First-principles data

amorphous SiO2 surface bearing 4.1 OH per square nanometer, etch step (*O)3SiF + HF(g) + iPrOH(g) → (*O)2SiF2 + *OH + CH3(CH(CH3)(OH))(g) (HF breaking the Si-O back bond, with iPrOH as the proton's relay), Si site, starting coordination 1 F (1.58 Å) + 3 O (1.60, 1.61, 1.63 Å), rupture of the 1.61 Å bond, lateral cell area 1.45 nm² by HSE06-D3(BJ)//r2SCAN+rVV10 (remark: not checked against measurements; one patch of a glass that a learned potential made; one site of one small amorphous model; the reference surface relaxed to a lower form; the surface is metastable, as it has a lower form) → total adsorption energy of the two co-adsorbed reactants (negative for exothermic adsorption) -1.23 eV, E(separated products) − E(separated reactants) -1.35 eV, E(adsorbed products) − E(separated reactants) -2.02 eV, energy required to desorb the volatile reaction product 0.67 eV